Calculated properties

With DD-PBE0 + transition-state theory with r²SCAN prefactors, we obtain for vacant O site in amorphous InGaZnO4 (270 K/ps quench) (structure 8, 168 atoms per cell) (remark: a learned potential made the glass; not checked against measurements; corrected for the glass's own relaxation) a log10 of the defect diffusion coefficient in cm²/s at 100 °C, with the Fermi level at the CBM and trapping at charge 0 of -28.3, a log10 of the defect diffusion coefficient in cm²/s at 200 °C, with the Fermi level at the CBM and trapping at charge 0 of -22.6, a log10 of the defect diffusion coefficient in cm²/s at 300 °C, with the Fermi level at the CBM and trapping at charge 0 of -18.9 and a log10 of the defect diffusion coefficient in cm²/s at 400 °C, with the Fermi level at the CBM and trapping at charge 0 of -16.3.